Simulation summary

crystal & symmetry & case & functional & remark & result \\
\hline
hexagonal GaN & - & complex of phosphorus substituting for nitrogen and a nitrogen self-interstitial (P_{N}–N_{i}), charge 0, spin 1/2, about Cs symmetry, nucleus: Ga with 4 N at 1.93 to 1.96 Å, 5.07 Å from the atom with the most spin, mean of 2 alike & PBEsol on HSE06 geometries & - & e²qQ/h for ⁶⁹Ga -5.37 MHz; N↑ − N↓ in the atom's Voronoi cell 0.005 electrons \\
beta-Ga2O3 & C2/m & Li on Ga's site next to a vacancy of O, charge +1, spin 1/2, on the Ga site with 4 O at a mean 1.84 Å and the O site with 3 Ga at a mean 1.91 Å, about C1 symmetry, nucleus: Ga with 4 O at 1.83 to 1.89 Å, 1.89 Å from the atom with the most spin & PBEsol on HSE06 geometries & the sign means little, as η is near 1 & e²qQ/h for ⁶⁹Ga -20.2 MHz \\